HSE06 run on wurtzite GaN (space group P6₃mc), (Li_Ga–Ge_Ga) defect complex, charge 0, spin 1/2, about Cs symmetry, nucleus: N with 4 Ga at 1.95 Å, 2.99 Å from the atom with the most spin finished: smallest-magnitude principal value of the ¹⁴N hyperfine tensor = 1.40 MHz, ¹⁴N HFC principal value A_ii (second largest in magnitude) = 1.43 MHz, ¹⁴N hyperfine A-tensor eigenvalue with the largest absolute value = 9.13 MHz, core spin-polarisation contribution to the ¹⁴N Fermi contact term = -2.47 MHz
HSE06 run on beta-Si₃N₄, Tc_Si, charge +1, spin 1, about Cs symmetry, nucleus: N with 2 Si at 1.73 to 1.75 Å and 1 Tc at 1.88 Å, 1.88 Å from the atom with the most spin, mean of 2 alike finished: smallest-magnitude principal value of the ¹⁴N hyperfine tensor = -2.52 MHz, ¹⁴N HFC principal value A_ii (second largest in magnitude) = -4.40 MHz, ¹⁴N hyperfine A-tensor eigenvalue with the largest absolute value = 5.91 MHz, core spin-polarisation contribution to the ¹⁴N Fermi contact term = -3.06 MHz
HSE06 run on h-BN (space group P63/mmc), Be on B's site next to C on B's site, at the measured lattice, charge -1, spin 1/2, about Cs symmetry, nucleus: N with 1 C at 1.40 Å and 2 B at 1.44 to 1.46 Å, 1.4 Å from the atom with the most spin finished: smallest-magnitude principal value of the ¹⁴N hyperfine tensor = -6.00 MHz, ¹⁴N HFC principal value A_ii (second largest in magnitude) = -7.79 MHz, ¹⁴N hyperfine A-tensor eigenvalue with the largest absolute value = -7.92 MHz, core spin-polarisation contribution to the ¹⁴N Fermi contact term = 0.59 MHz
HSE06 run on wurtzite AlN (space group P63mc), Ge on Al's site next to interstitial N, charge -1, spin 1/2, about Cs symmetry, nucleus: N with 3 Al at 1.83 to 1.91 Å and 1 Ge at 2.03 Å, 2.03 Å from the atom with the most spin (remark: this charge is never the stable one) finished: smallest-magnitude principal value of the ¹⁴N hyperfine tensor = 33.7 MHz, ¹⁴N HFC principal value A_ii (second largest in magnitude) = 33.8 MHz, ¹⁴N hyperfine A-tensor eigenvalue with the largest absolute value = 55.4 MHz, core spin-polarisation contribution to the ¹⁴N Fermi contact term = -6.69 MHz